DFT results

GeSiC2 (space group P-4m2)
functional: mBJ+SOC
electron band mass: 0.33 m0

antifluorite Rb2S
functional: PBE
electron band mass: 0.34 m0

SiC (space group #156), under 2.5 GPa pressure
functional: mBJ
electron band mass: 0.39 m0
measured: SiC (α, P63mc) at ambient pressure: electron mass = 0.6 m_e (averaged effective mass)

MgZn2S2Te (space group P3m1), on the lattice of CdZn2S2Te
functional: PBE
electron band mass: 0.14 m0

c-BN, -1% equibiaxial strain in (110)
functional: GLLB-SC
electron band mass: 0.39 m0

zincite (ZnO), +1.6% equibiaxial strain in (0001)
functional: PBEsol
electron band mass: 0.13 m0
measured: unstrained ZnO (P63mc): electron mass = 0.24 m_e (298 K)

Cd2SSe (space group #115), +2% strain applied along the [001] axis
functional: PBEsol
electron band mass: 0.07 m0

ScInGaN3 (space group #156)
functional: PBE
electron band mass: 0.17 m0